Calculated properties

Formula & Theory & Remark & Result \\
\hline
single cobalt adatom at a close-packed step of V(110) & r2SCAN+rVV10 & this method missed its lab check on barriers; the adatom is metastable, as it's lower once it enters or rearranges the surface; functionals disagree on its spin & energy barrier for hops parallel to the step, at its lower edge 0.284 eV; saddle-point energy for hopping down the step relative to the terrace-diffusion saddle point 1.335 eV; ES barrier for descent by exchange, E_saddle(step) − E_saddle(terrace) 0.384 eV \\
single Pt adatom at a type-A step edge (square microfacet) of Ti(0001) & PBEsol & the same calculation in r2SCAN+rVV10 missed its lab check on barriers & energy barrier for hops parallel to the step, at its lower edge 0.345 eV \\